DFT results

Lu₂GaScO₆ (space group P6̄m2, #187), uniaxial [11̄00] strain of +4.5%; LDA; cell parameter along the c axis 11.58 Å; calculated density 7.567 g/cm3; mean distance to the closest neighbouring atom 2.011 Å; d_min(Ga–first shell) 1.855 Å; first-shell Ga bond distance (max.) 2.063 Å; avg. transverse strain ε_T -1.496 %